{"formula": "Rb2NiF5", "sg": "P4/mmm", "case": "spins alternating (110) planes", "xc": "r²SCAN", "calculated density [g/cm3]": 3.762, "average nearest-neighbor distance ⟨d_NN⟩ [Å]": 2.122}
{"formula": "InPO4", "sg": "P6_222, no. 180", "xc": "HSE", "calculated density [g/cm3]": 3.205, "average nearest-neighbor distance ⟨d_NN⟩ [Å]": 1.602, "cell parameter a [Å]": 5.505, "length of lattice vector c [Å]": 12.43, "In-site bond length averaged over the 4 nearest neighbours [Å]": 2.002, "expt.": "InPO4 (orthorhombic, Cmcm): density 4.9 g/cm³ (298 K)"}
{"formula": "VNb6Au", "sg": "Amm2, no. 38", "xc": "r²SCAN", "calculated density [g/cm3]": 9.657, "average nearest-neighbor distance ⟨d_NN⟩ [Å]": 2.779, "cell parameter a [Å]": 3.331, "b-axis length [Å]": 9.165, "length of lattice vector c [Å]": 9.071, "V-site bond length averaged over the 14 nearest neighbours [Å]": 2.985}
{"formula": "MnPd2Al4", "sg": "R-3m, no. 166", "case": "spins alternating (10-11) planes", "xc": "GGA-PBEsol", "calculated density [g/cm3]": 6.015, "average nearest-neighbor distance ⟨d_NN⟩ [Å]": 2.537}
{"formula": "MgAu2Ga", "sg": "Fm-3m, no. 225", "case": "+1.6% biaxial strain in the (001) plane", "xc": "r²SCAN", "calculated density [g/cm3]": 11.96, "average nearest-neighbor distance ⟨d_NN⟩ [Å]": 2.803, "minimum first-shell distance around Mg [Å]": 2.803, "maximum distance from Mg to its first-shell neighbors [Å]": 2.803, "out-of-plane strain normal to (001) [%]": -3.246}
{"formula": "Mg2LaNbO6", "sg": "C2/m, no. 12", "xc": "HSE", "calculated density [g/cm3]": 4.676, "average nearest-neighbor distance ⟨d_NN⟩ [Å]": 2.006, "cell parameter a [Å]": 10.93, "b-axis length [Å]": 5.340, "length of lattice vector c [Å]": 5.184, "conventional unit-cell parameter β [°]": 117.9}
{"formula": "TiNb2Al", "sg": "P4_2/mmc, no. 131", "xc": "r²SCAN", "calculated density [g/cm3]": 6.308, "average nearest-neighbor distance ⟨d_NN⟩ [Å]": 2.619, "cell parameter a [Å]": 5.114, "length of lattice vector c [Å]": 5.248, "Al-site bond length averaged over the 12 nearest neighbours [Å]": 2.884}
{"formula": "TiPt3Ag2", "sg": "Cmmm, no. 65", "xc": "r²SCAN", "calculated density [g/cm3]": 14.93, "average nearest-neighbor distance ⟨d_NN⟩ [Å]": 2.742, "cell parameter a [Å]": 4.085, "b-axis length [Å]": 12.20, "length of lattice vector c [Å]": 3.791, "Ag-site bond length averaged over the 12 nearest neighbours [Å]": 2.829}